crystal; space group; functional; result
Rb2CrCl2F4; I4/mmm; r2SCAN+U; "mean Rb Bader volume 26.9 Å3; mean Cr Bader volume 6.9 Å3; mean Cl Bader volume 30.3 Å3; mean F Bader volume 16.0 Å3"
MnRuRh6; P4/mmm; r2SCAN meta-GGA; "mean Mn Bader volume 9.9 Å3; mean Ru Bader volume 13.4 Å3; mean Rh Bader volume 14.4 Å3"
NiRhTeO6; P4_2nm; r2SCAN+U; "mean Ni Bader volume 8.2 Å3; mean Rh Bader volume 10.8 Å3; mean Te Bader volume 9.0 Å3; mean O Bader volume 11.4 Å3"
Cs3CdGe2Br9; P-3m1; r2SCAN+rVV10; "mean Cs Bader volume 39.0 Å3; mean Cd Bader volume 16.7 Å3; mean Ge Bader volume 16.7 Å3; mean Br Bader volume 36.9 Å3"
Pd12P5; I4/m; r2SCAN meta-GGA; "mean Pd Bader volume 15.2 Å3; mean P Bader volume 13.3 Å3"
ScPd6Ga; Cmmm; r2SCAN meta-GGA; "mean Sc Bader volume 9.8 Å3; mean Pd Bader volume 16.6 Å3; mean Ga Bader volume 12.1 Å3"
K2NaOCl; Amm2; r2SCAN+rVV10; "mean K Bader volume 21.7 Å3; mean Na Bader volume 11.4 Å3; mean O Bader volume 21.9 Å3; mean Cl Bader volume 41.1 Å3"
K4AuBi; C2/c; r2SCAN meta-GGA; "mean K Bader volume 27.0 Å3; mean Au Bader volume 44.6 Å3; mean Bi Bader volume 89.6 Å3"
AuInO2; P63/mmc; r2SCAN meta-GGA; "mean Au Bader volume 22.7 Å3; mean In Bader volume 11.8 Å3; mean O Bader volume 12.2 Å3"
La2NiGeO6; P21/c; r2SCAN+U; "mean La Bader volume 17.2 Å3; mean Ni Bader volume 8.3 Å3; mean Ge Bader volume 5.9 Å3; mean O Bader volume 11.5 Å3"
Mn2CoZn; P4mm; r2SCAN meta-GGA; "mean Mn Bader volume 12.7 Å3; mean Co Bader volume 13.1 Å3; mean Zn Bader volume 13.6 Å3"
TlInPaBr6; P-31c; r2SCAN+rVV10; "mean Tl Bader volume 33.7 Å3; mean In Bader volume 32.0 Å3; mean Pa Bader volume 20.9 Å3; mean Br Bader volume 41.7 Å3"
Zr3Zn2; C2/m; r2SCAN meta-GGA; "mean Zr Bader volume 18.6 Å3; mean Zn Bader volume 20.9 Å3"
Cu3(PO4)2·H2O; C2/c; r2SCAN+U; "mean Cu Bader volume 10.1 Å3; mean H Bader volume 1.4 Å3; mean P Bader volume 2.7 Å3; mean O Bader volume 13.8 Å3"
Fe2SbSe3; Pm; r2SCAN meta-GGA; "mean Fe Bader volume 11.5 Å3; mean Sb Bader volume 25.2 Å3; mean Se Bader volume 24.5 Å3"
LaIr2SnSb; P4/nmm; r2SCAN meta-GGA; "mean La Bader volume 21.7 Å3; mean Ir Bader volume 24.0 Å3; mean Sn Bader volume 18.7 Å3; mean Sb Bader volume 20.1 Å3"
LiBiNpS4; Imma; r2SCAN+rVV10; "mean Li Bader volume 4.2 Å3; mean Bi Bader volume 21.6 Å3; mean Np Bader volume 19.1 Å3; mean S Bader volume 33.4 Å3"
Pb2CdNpO6; P2_1/c; r2SCAN+U; "mean Pb Bader volume 21.3 Å3; mean Cd Bader volume 14.4 Å3; mean Np Bader volume 13.8 Å3; mean O Bader volume 13.7 Å3"
YPt3B; P2_1/m; r2SCAN meta-GGA; "mean Y Bader volume 13.3 Å3; mean Pt Bader volume 19.7 Å3; mean B Bader volume 6.4 Å3"
Na4MgNp3N8; R-3m; r2SCAN meta-GGA; "mean Na Bader volume 8.8 Å3; mean Mg Bader volume 5.6 Å3; mean Np Bader volume 15.3 Å3; mean N Bader volume 16.9 Å3"
CaY2Mg; P4/mmm; r2SCAN meta-GGA; "mean Ca Bader volume 20.2 Å3; mean Y Bader volume 37.5 Å3; mean Mg Bader volume 35.9 Å3"
RhPdP; P4/nmm; r2SCAN meta-GGA; "mean Rh Bader volume 13.9 Å3; mean Pd Bader volume 16.3 Å3; mean P Bader volume 12.9 Å3"
Sr3Ir2Ge3; Cmcm; r2SCAN meta-GGA; "mean Sr Bader volume 19.7 Å3; mean Ir Bader volume 27.9 Å3; mean Ge Bader volume 25.4 Å3"
Zr2MoCu; Fm-3m; r2SCAN meta-GGA; "mean Zr Bader volume 15.2 Å3; mean Mo Bader volume 23.9 Å3; mean Cu Bader volume 17.5 Å3"